Compound  Symmetry  Case  Method  Remark  Result
Sr2Pt2In (100)  C2/c  19.9 Å slab  HSE06 hybrid DFT  -  density of states within about 0.2 eV of the Fermi level 0.380 states/eV per atom
V5Ga3 (100)  I-4m2  3.6 Å slab  r2SCAN+SOC  -  density of states within about 0.2 eV of the Fermi level 0.775 states/eV per atom
LaZnAsN (11-20)  R3m  4.0 Å slab  DFT (PBEsol)  -  density of states within about 0.2 eV of the Fermi level 0.876 states/eV per atom
HfZrCoNi  Amm2  (110) surface, 6.3 Å film  r2SCAN meta-GGA  -  density of states within about 0.2 eV of the Fermi level 0.874 states/eV per atom
RhPt2  -  (001) slab, around 12 angstroms thick, outermost platinum swapped out for palladium  DFT (PBEsol)  -  density of states within about 0.2 eV of the Fermi level 1.797 states/eV per atom
Ni2AuAgSn4  C2/m  -  r2SCAN+rVV10  -  density of states within about 0.2 eV of the Fermi level 0.416 states/eV per atom
NbMoPd4  Pmmm  (110) surface, 9.0 Å film  MS0  -  density of states within about 0.2 eV of the Fermi level 0.832 states/eV per atom
Ca2Fe2Ge2N (010)  C2/m  5.9 Å slab  HSE06 hybrid DFT  -  density of states within about 0.2 eV of the Fermi level 0.130 states/eV per atom; spin polarisation near the Fermi level 28.89 %; largest spin moment on one atom 3.050 μB
FeNi5Ga2 (100)  I4/mmm  7.3 Å slab  DFT (PBEsol)  -  density of states within about 0.2 eV of the Fermi level 0.789 states/eV per atom; spin polarisation near the Fermi level -43.40 %; largest spin moment on one atom 3.019 μB
Zr5FePt2 (100)  Pbam  3.6 Å slab  DFT (PBEsol)  -  density of states within about 0.2 eV of the Fermi level 0.954 states/eV per atom
MgYSc2Zn4 (10-10)  R-3m  6.8 Å slab  DFT (PBEsol)  -  density of states within about 0.2 eV of the Fermi level 0.884 states/eV per atom
Pt2Cu (100)  Cmcm  7.5 Å slab  HSE06 hybrid DFT  -  density of states within about 0.2 eV of the Fermi level 0.577 states/eV per atom
Mg8Au3Sn2  Cmmm  (010) surface, 6.8 Å film  HSE06 hybrid DFT  -  density of states within about 0.2 eV of the Fermi level 0.322 states/eV per atom
ScGeSe (100)  P4/nmm  11.0 Å slab  r2SCAN+rVV10  doubtful  density of states within about 0.2 eV of the Fermi level 0.291 states/eV per atom
Pt2Cu5Ge (100)  Pbam  13.1 Å slab  DFT (PBEsol)  -  density of states within about 0.2 eV of the Fermi level 0.356 states/eV per atom
ZrPtPd2 (001)  Cmcm  9.2 Å slab  HSE06 hybrid DFT  -  density of states within about 0.2 eV of the Fermi level 0.200 states/eV per atom
Zr2IrP (001)  P2_1/m  14.1 Å slab  DFT (PBEsol)  -  density of states within about 0.2 eV of the Fermi level 0.735 states/eV per atom
ScGe2  Cmcm  (100) surface, 7.7 Å film  optB86b-vdW  -  density of states within about 0.2 eV of the Fermi level 0.590 states/eV per atom
MgLaCuZn  F-43m  -  DFT-LDA  -  density of states within about 0.2 eV of the Fermi level 0.510 states/eV per atom; mean Fermi velocity 4.344 10⁵ m/s
Sc4Zr (110)  I4/m  5.1 Å slab  r2SCAN+SOC  -  density of states within about 0.2 eV of the Fermi level 2.200 states/eV per atom
Sc8FeCu2 (110)  C2/m  8.9 Å slab  HSE06 hybrid DFT  -  density of states within about 0.2 eV of the Fermi level 0.687 states/eV per atom
Sc3Pt2Ga3 (10-10)  P-62m  6.1 Å slab  r2SCAN+SOC  doubtful  density of states within about 0.2 eV of the Fermi level 0.668 states/eV per atom
RhNiAl2 (110)  Fm-3m  16.6 Å slab  r2SCAN meta-GGA  -  density of states within about 0.2 eV of the Fermi level 0.525 states/eV per atom
Ba2CaRuO6  Fm-3m  (110) surface, 8.8 Å film  HSE06 hybrid DFT  not the ground state; doubtful: the run may have ended in a false, metastable or unconverged electronic or spin state  density of states within about 0.2 eV of the Fermi level 0.143 states/eV per atom
WRh3 (10-10)  P6_3/mmc  14.1 Å slab  DFT (PBEsol)  -  density of states within about 0.2 eV of the Fermi level 0.844 states/eV per atom
HfVGa  -  (100) slab, slab thickness of about 9 Å, indexed in the ordered cell, Ga atoms nearest the surface replaced with Al  DFT (PBEsol)  -  density of states within about 0.2 eV of the Fermi level 1.063 states/eV per atom
NiAs-type titanium monoselenide (11-20)  P6_3/mmc  6.7 Å slab  HSE06 hybrid DFT  -  density of states within about 0.2 eV of the Fermi level 0.397 states/eV per atom
SrRuSb2  P4/nmm  -  optB86b-vdW  doubtful  density of states within about 0.2 eV of the Fermi level 0.402 states/eV per atom
rock salt thorium mononitride  Fm-3m  -  r2SCAN meta-GGA  -  density of states within about 0.2 eV of the Fermi level 0.475 states/eV per atom; mean Fermi velocity 7.285 10⁵ m/s
Rh5Pt3 (110)  P4/mmm  3.8 Å slab  optB88-vdW  -  density of states within about 0.2 eV of the Fermi level 1.964 states/eV per atom
TaPtSe2Te2  Pm  atomically thin sheet, number of layers: 2  r2SCAN meta-GGA  doubtful: the average over energy may be far from the value at the Fermi level itself, and can even change the other way  density of states within about 0.2 eV of the Fermi level 0.535 states/eV per atom
L12 Fe3Ni (111)  -  8.0 Å slab  r2SCAN meta-GGA  -  density of states within about 0.2 eV of the Fermi level 0.956 states/eV per atom; spin polarisation near the Fermi level -77.84 %; largest spin moment on one atom 2.931 μB